Computed values

| compound | system | functional | remark | ground-state q_Bader(Ru) [e] | Bader charge on core-ionised Ru, counting the hole's positive charge [e] |
|---|---|---|---|---|---|
| O-precovered Ru(0001) (0.25 ML, hcp sites, 2×2) | surface Ru atom (bonded to 9 Ru, and to O of the adsorbate; 1.2 Å below the adsorbate-free surface's top heavy atom) beside intact adsorbed benzaldehyde, adsorbed at an areal density of 0.99/nm² | r²SCAN on r²SCAN+rVV10 geometries | a bond of the surface opens | 0.25 | -0.07 |